{"formula": "rhombohedral K9Sr2Si3O15N", "sg": "R3", "xc": "r2SCAN meta-GGA", "net magnetic moment [μB per atom]": 0.00}